{"compound": "4H-SiC", "system": "Ca incorporated on the Si sublattice (Ca_Si), on the quasi-cubic site of Si, net spin 2 μB at charge 0 and 1 μB at charge -1", "method": "r2SCAN", "remark": "the spin is unsure; from an extrapolated curve; such barriers missed their lab check, and real ones can be far lower", "classical capture barrier from the configuration-coordinate curves (hole capture at charge -1) [eV]": 0.33}
{"compound": "Ta3B4", "space_group": "Immm, no. 71", "system": "r2SCAN structure, axes a < b < c", "method": "PBEsol", "ballistic conductance per area (across the (111) plane) [×10¹⁵ S/m²]": 0.731}
{"compound": "otherwise clean Si(001)-2×1", "system": "reaction SiH2CH3* → SiH2* + CH3* (decomposition of an adsorbed fragment; the group's CH3 moves to a surface Si atom that is bonded to its site, and its Si atom bonds to a surface Si atom that is bonded to its site) at neighbouring atoms of two dimers in one row (Si-SiH2CH3 and Si-H), 2.36 nm² cell", "method": "r²SCAN+rVV10", "remark": "not checked against measurements; a bare dimer is flat rather than buckled in some state", "reaction energy [eV]": -0.17, "reaction energy (to the product, at the best site found) [eV]": -0.93}
{"compound": "amorphous In-Ga-Zn-O (In:Ga:Zn = 5:1:6)", "system": "O atom (of a hydroxyl; neighbours In at 2.16 Å (which has 6 O), Zn at 2.16 Å (5 O), Zn at 2.18 Å (5 O); H at 0.966 Å; 0.97 Å from the defect) at interstitial H (charge +1; as a hydroxyl; nearest metals Zn at 2.6 Å, Zn at 2.6 Å, In at 2.6 Å, Zn at 2.8 Å and Zn at 2.8 Å), 1 eV broadening, energy scale calibrated to ZnO's measured peak", "method": "LAK with a full core hole on r²SCAN geometries", "remark": "not checked against measurements; a learned potential made the glass; includes a lasting rearrangement of the glass", "peak cross-section of the O K-edge absorption (1st of 2 peaks) [Mb]": 1.08, "peak cross-section of the O K-edge absorption (2nd of 2 peaks) [Mb]": 0.86}
{"compound": "reduced-density amorphous InGaZnO4 (ρ = 4.75 g cm⁻³)", "system": "Zn atom (bonded to 4 O; to 3 O without the defect; 3.29 Å from the defect) at an O vacancy (charge +2; the missing O was bonded to 1 In and 2 Ga; nearest metals In at 2.5 Å, Ga at 2.6 Å, Ga at 2.8 Å, Zn at 3.3 Å and Zn at 3.3 Å)", "method": "HSE06 on r²SCAN geometries", "remark": "such values missed their lab check; a learned potential made the glass", "quadrupole coupling C_Q of ⁶⁷Zn [MHz]": 43.7}
{"compound": "OH-terminated amorphous SiO2 (4.1 OH nm⁻²)", "system": "reaction O-H* + Hf(NEtMe)4 → O-Hf(NEtMe)3* + HNEtMe (with further changes of bonds; Hf(NEtMe)4 = tetrakis(ethylmethylamido)hafnium), 1.45 nm² cell, gas at 10 Pa", "method": "transition-state theory on rev-vdW-DF2//r²SCAN+rVV10", "remark": "this method missed its lab check on sticking probabilities; an upper limit; no saddle was found; one patch of a glass that a learned potential made; other bonds change too; the slab has a lower form", "log10 of the net rate per site in s⁻¹, ignoring competing reactions (150 °C)": 4.1, "log10 of the net rate per site in s⁻¹, ignoring competing reactions (250 °C)": 4.1, "log10 of the net rate per site in s⁻¹, ignoring competing reactions (350 °C)": 4.0, "log10 of the net rate per site in s⁻¹, ignoring competing reactions (450 °C)": 4.0}
{"compound": "electron-impact fragmentation of HCHO gas into the cation HCO⁺ and the atomic anion H⁻", "method": "ωB97M-V//ωB97X-D3(BJ)", "remark": "not checked against measurements", "thermochemical threshold energy at 0 K [eV]": 11.14}
{"compound": "calcium-doped Hf0.5Zr0.5O2 in the polar Pca2_1 phase, Ca on 3.12% of cation sites with compensating V_O on 1.56% of O sites", "system": "(111) film at -3% biaxial strain, one quasi-random Zr16Hf15CaO63 cell", "method": "r²SCAN+rVV10", "volume per cation site [Å³]": 32.58, "mean polar displacement of the anions from their fluorite sites [Å]": 0.284, "mean in-plane stress (positive if tensile) [GPa]": -12.6}